Crystal	Symmetry	System	lab value	Method	Result
ordered Sr0.5Ca0.5O	#166	biaxial ε∥ = -4.5%, (11-20) plane	-	DFT (LDA)	computed direct band gap 3.245 eV
MgBeZn2Te4	#156	-	-	DFT-r2SCAN	computed band gap 2.22 eV
CsAcSeTe	#160	-	-	DFT-HSE06	computed band gap 2.70 eV
Rb2PdF3I	#38	-	-	DFT-PBEsol	CBM effective mass 0.99 m_e
cubic CdSe	#216	-	band gap 1.7 eV (zincblende, 300 K)	M08-HX	computed band gap 3.75 eV
LaCO3F	#189	-	-	r2SCAN+D3(BJ)-ATM	static εr 12.7
IrIn2	#123	-	-	AM05	near-Fermi-level density of states (DOS, window half-width ≈ 0.2 eV) 0.291 states/eV per atom; mean carrier speed at the Fermi energy 8.134 10⁵ m/s; GH 47.52 GPa; Young's modulus (Voigt–Reuss–Hill average) 124.9 GPa; second-order elastic constant C11 179.3 GPa; second-order elastic constant C12 53.54 GPa
YZr3Al8	P3m1	-	-	DFT-HSE06	heat of formation -0.59 eV atom⁻¹